Simulation summary

Compound	Case	Theory	Remark	Cu 2p3/2 core-level binding energy relative to EF (calibrated against one experimental peak) [eV]	Binding energy offset of the copper 2p3/2 photoemission peak from the substrate's own peak [eV]
uncovered (111) face of copper	surface Cu atom (bonded to 9 Cu, and to I of the adsorbate; level with the adsorbate-free surface's top heavy atom; one of 3 alike) beside reacted HI (split into I (on Cu) and H (on Cu)), adsorbate coverage of 1.14 per nm²	RPBE ΔSCF on r2SCAN+rVV10 geometries	its lab check passed, but had no case like this; other products may be lower	932.70	-0.11